DFT results

r2SCAN predicts that LiRuO3 (P6322) has a mass density of 5.76 g/cc, a signed distance to the hull of all other phases (positive above) of 24 meV/atom, a cohesive energy of 4.72 eV atom⁻¹ and an electronic DOS g(EF) of 0.06 per eV per atom.